Ag₂Na₄O₃Rb₂S (Pm) was studied in hybrid DFT (HSE06), where its transverse speed of sound in a polycrystal equals 1.951 km/s and its elastic Debye temperature equals 232.3 K.
Within hybrid DFT (HSE06), W2Nb4C5Si (P3m1) is found to have a calculated band gap of 0.00 eV.
Within DFT (r2SCAN), BaMgSr₂ (P4/mmm) (at the lattice parameters of BaSr₂Zn) is found to have a resistivity times mean free path, ρλ (in the basal plane) of 22.24 10⁻¹⁶ Ω m² and a resistivity times mean free path, ρλ (along c) of 20.69 10⁻¹⁶ Ω m².
Within DFT (r2SCAN), O₄PbZn₂ (Fd3̄m) is found to have a volume of 12.2 Å³ per atom.